1. Sc$_{3}$AlGaN$_{5}$ (scandium aluminum gallium nitride) (space group Imm2), ε$_{biax}$ = +0.75% in the (010) plane: PBE lowest optical phonon frequency at Γ (imaginary shown as negative) 53.03 cm⁻¹
2. CsSbP2O8 (space group P-3): PBEsol hole effective mass (harmonic mean over directions) 2.318 m0
3. In$_{2}$B$_{3}$N$_{3}$As$_{2}$ (space group R3m): r2SCAN (remark: doubtful) average DOS within approximately ±0.2 eV of the Fermi level 0.137 states/eV per atom
4. Cs$_{4}$HfPbCl$_{12}$ (cesium hafnium lead chloride) (space group R-3m): PBE (remark: without LO-TO splitting) top zone-centre optical mode 315 cm⁻¹
5. SbGaAs$_{2}$ (space group P-4m2): PET-OMat-S (machine-learned potential) lowest optical phonon frequency at Γ (imaginary shown as negative) 42.58 cm⁻¹
6. LuInSi2O7 (space group C2): PBEsol Debye temperature (elastic) 483.4 K
7. BaAu$_{5}$ intermetallic (space group P6/mmm): LDA density of states at the Fermi energy 0.442 states/eV per atom
8. GeGa$_{2}$Te$_{4}$ (space group I-4m2): PET-OMat-S (machine-learned potential) volume per atom 28.5 Å^3/atom
9. AlVO$_{4}$ (aluminum vanadium oxide) (space group I-4m2), ε$_{biax}$ = -0.5% in the (100) plane: PW91 volume per atom 10.4 Å^3/atom
10. Zr3Ge3N8 (space group R3): PET-OMAD-S (machine-learned potential) lowest optical phonon frequency at Γ (imaginary shown as negative) 99.35 cm⁻¹
11. antifluorite Mg$_{2}$Ge (space group Fm-3m): PBEsol volume per atom 21.5 Å^3/atom
12. Ti$_{9}$Nb intermetallic (space group P-6m2): GFN1-xTB (tight binding) volume per atom 17.2 Å^3/atom